First-principles data

With DFT-PBE, we obtain for In3ScAl2N6 (P31m) a Debye temperature from elastic wave velocities of 484.7 K.

Calculations on SnGe3O7 (C2) with DFT-r2SCAN yield a mean atomic volume of 12.0 Å³ per atom.

Calculations on ordered Hf0.5Zr0.5TaSi2 (No. 25) (biaxially strained by -1% in the (001) plane) with rev-vdW-DF2 yield a calculated band gap of 0.00 eV.

With r²SCAN+rVV10, we obtain for CdPbSe2 (No. 99) (at 1 gigapascals) a cell parameter a of 5.236 Å, a cell parameter along the c axis of 3.897 Å, a ρ of 7.423 g/cm3, a mean nearest-neighbour distance of 2.763 Å, a shortest Se–X distance (X in the first shell) of 2.674 Å and a largest Se–ligand distance in the first coordination shell of 2.674 Å.